RPBE//rev-vdW-DF2 predicts that the reaction BH2OH* → BH2* + OH* on Mo(321) has a reaction barrier measured from the adsorbed reactant of 0.29 eV and a saddle-point energy with respect to the gaseous reactant of -0.98 eV.
RPBE//rev-vdW-DF2 gives the reaction Ru(C6H6)(chd)* → Ru(cyclo[CCHCHCHCHCH])(chd)* + H* on Ru(0001) precovered with 7.5 NH per nm² (1.59 nm² cell, chd: 1,3-cyclohexadiene) (remark: the reactant is unbound in this method, so this means little) a reaction barrier measured from the adsorbed reactant of 1.43 eV.
RPBE//rev-vdW-DF2 predicts that RhCl(CO)2* → RhCl(CO)* + CO* on NH-precovered Rh(111) (6.0 NH/nm²) (cell cross-section 1.01 nm^2) (remark: the layer rearranges into a higher form than its reference, and a lower one may exist) has a reaction barrier measured from the adsorbed reactant of 0.40 eV, a saddle-point energy with respect to the gaseous reactant of -1.08 eV and a ΔΔE_TS (covered − clean, each vs. gas phase) of 0.58 eV.
r²SCAN+rVV10//rev-vdW-DF2 gives CH3CHNHCH3* → CH3CNHCH3* + H* on Ir(111) (remark: the same calculation in rev-vdW-DF2 missed its lab check) a reaction barrier measured from the adsorbed reactant of 0.40 eV.
optB88-vdW//rev-vdW-DF2 predicts that the reaction SiClI3* → SiClI2* + I* on Si-terminated hexagonal MoSi2(10-11) (remark: the same calculation in rev-vdW-DF2 missed its lab check; the saddle has no imaginary mode on a rigid slab) has a reaction barrier measured from the adsorbed reactant of 0.29 eV and a saddle-point energy with respect to the gaseous reactant of -0.56 eV.